HfMnSi (Pnma, No. 62), arsenic-for-silicon substitution, with 25% arsenic; DFT-HSE06; near-Fermi-level density of states (DOS, window half-width ≈ 0.4 eV) 0.378 states/eV per atom; electron spin polarization in an energy window around EF -48.74 %; total spin moment ms of the cell 11.15 μB; largest atomic spin magnetic moment 3.328 μB
PtRhNiAl3 (I4/mmm, No. 139); HSE12s; calculated band gap 0.00 eV
Ti2Cu3Al (P63/mmc, No. 194), (10-10) surface plane, 4.3 Å thick film; DFT-r2SCAN; mean NN distance 2.505 Å; separation of the film's two opposite outermost atomic planes 2.998 Å; closest atom–atom distance 2.381 Å
Sr2Pt4Si3 (I-4m2, No. 119), (100) surface plane, 8.3 Å thick film; HSEsol; work function 3.88 eV
ScAlGe (P4/nmm), Ta substituting for Sc, 1 in 8; DFT-r2SCAN; substitutional energy 1.30 eV
BaSrVO4 (Cmcm); vdW-DF; near-Fermi-level density of states (DOS, window half-width ≈ 0.4 eV) 0.322 states/eV per atom; electron spin polarization in an energy window around EF 81.98 %; largest atomic spin magnetic moment 0.806 μB
Sn3Ge4 (R-3m, No. 166), aluminum-for-germanium substitution (site 2 of 4), 1 in every 24 substituted; DFT-HSE06 (remark: doubtful: it includes the strain energy of another functional's geometry); substitutional energy 0.54 eV
Zr2PtGe (P21/m, No. 11); MACE-MPA-0 (machine-learned potential); E_f -0.92 eV/atom